First-principles data

formula	symmetry	case	theory	result
Sc2MoO6	I-42m	-	PET-OMAD-S (machine-learned potential)	C44 51.37 GPa; Poisson's ratio (Voigt–Reuss–Hill average) 0.342; speed of sound (longitudinal, polycrystalline) 7.192 km s⁻¹; speed of sound (shear waves, polycrystal) 3.528 km s⁻¹; Debye temperature from elastic constants 515.5 K
Si3C2	I-4m2, #119	-	HSE	density of states within about 0.2 eV of the Fermi energy 0.260 states/eV per atom
VLuNO	P4/mmm, #123	biaxial ε∥ = +4.5%, (001) plane	HSE	largest single-site spin moment (m_max) 2.525 Bohr magnetons; strain energy per atom 57.26 meV/atom; direction-averaged in-plane stress σip (positive for tension) 15.10 GPa
Ag3NiPt2	C2/m, #12	-	MACE-MPA-0 (machine-learned potential)	atomic volume 15.8 Å³/atom